Within r²SCAN, F22 O2 Sn1 Zr6 (#186) is found to have an electrons per atom (filled shells, Zr 4d) of 1.5, a band centre from the valence band top (filled shells, Zr 4d) of -4.25 eV, an electrons per atom (filled shells, Sn 5s) of 1.9, a band centre from the valence band top (filled shells, Sn 5s) of -2.54 eV, an electrons per atom (filled shells, Sn 5p) of 0.6 and a band centre from the valence band top (filled shells, Sn 5p) of -3.53 eV.

Within r2SCAN+rVV10, Br1 K2 O1 Rb1 (#123) is found to have a computed band gap of 1.01 eV.

Within r²SCAN, Eu2 O5 U1 (#15) is found to have a site moments (Eu) of 6.30 μB and a site moments (U) of 0.86 μB.

Within r²SCAN, Sr3TiTa4O15 (Pc) is found to have a formation energy of -3.30 eV/atom.